Q: What does r2SCAN meta-GGA give for WLuN₂ (Pnma)?
A: The total magnetic moment per atom is 0.00 Bohr magnetons per atom.

Task: estimate the r2SCAN+rVV10 result for a neutral O vacancy in Ca3TeO6 (P21/c).
Answer: change in total supercell magnetisation on introducing a vacancy 0.00 μ_B